According to r2SCAN, NbSiSe in P4/nmm, No. 129 has a crystallographic density Dx of 5.80 g/cc, a signed distance to the hull of all other phases (positive above) of 26 meV/atom, a cohesive energy (E_coh) of 5.30 eV per atom and a DOS at the Fermi level of 0.36 per eV per atom.
According to r2SCAN+U, AlCo2Cu3O6 in P-3m1, No. 164 has a crystallographic density Dx of 6.05 g/cc and a signed distance to the hull of all other phases (positive above) of 0 meV/atom.